Simulation summary

PBE run on MgBeF4 [Pmn21] finished: formation energy = -3.3 eV atom⁻¹
r2SCAN run on RbNiFeF6 [F-43m] finished: mass per unit volume = 4.18 g cm⁻³, E_hull (compound itself excluded from the hull) = 28 meV/atom, cohesive energy E_c = 4.30 eV atom⁻¹
r2SCAN run on hexagonal Fe₅Co₄Ga [No. 194] finished: magnetization M = 2.0 μB per atom
r2SCAN run on rhombohedral CuScO₃ [No. 161] finished: mass per unit volume = 4.99 g cm⁻³, cohesive energy E_c = 5.45 eV atom⁻¹
PBE run on cubic TbCu₄Au [No. 216] (remark: 4f moments left out) finished: magnetization M = 0.0 μB per atom
the learned potential PET-MAD (at r2SCAN's structures) run on orthorhombic W₂BeB₂ [No. 71] finished: formation energy calculated with a machine-learned force field (MLFF) = -0.373 eV atom⁻¹, ML-potential energy difference with respect to the mixture or the alternative candidate = 19 meV/atom, P_MLIP (DFT cell) = -1.7 GPa
PBEsol, at 300 K with vibrations run on Y2ZrO5 [P21/m] finished: atomic volume at 300 K with phonon contributions (PBEsol) = 13.71 Å3/atom
r2SCAN+rVV10 run on orthorhombic CsTl₄BrF₄ [No. 63] finished: average volume per atom = 25 Å3/atom
HSEsol run on triclinic Rb₂CuP₃S₉ [No. 1] finished: calculated VBM–CBM gap = 3.3 eV
r2SCAN+U run on monoclinic Pb₃Ni₂O₄(PO₄)₂ [No. 12] (remark: the magnetic order is undecided) finished: maximum on-site magnetic moment = 0.86 μB, spontaneous magnetization = 0.00 T, absolute spin polarisation at the Fermi level = 42 %, E(lowest non-FM order) − E(FM) = 3 meV per magnetic atom
r2SCAN run on hexagonal Re₆OsPd [No. 187] finished: magnetization M = 0.0 μB per atom
r2SCAN run on monoclinic Eu₂ScTaN₄ [No. 10] finished: average volume per atom = 13 Å3/atom
PBE run on tetragonal KLi₂MnS₄ [No. 121] finished: mass per unit volume = 2.19 g cm⁻³, cohesive energy E_c = 3.42 eV atom⁻¹
r2SCAN+rVV10 run on trigonal Pb₂CdI₆ [No. 164] finished: average volume per atom = 40 Å3/atom
r2SCAN run on triclinic NaVTeO₆ [No. 1], spin-restricted finished: mass per unit volume = 3.92 g cm⁻³, cohesive energy E_c = 4.57 eV atom⁻¹
PBE run on BaI8 [C2/m] finished: formation energy = -0.6 eV atom⁻¹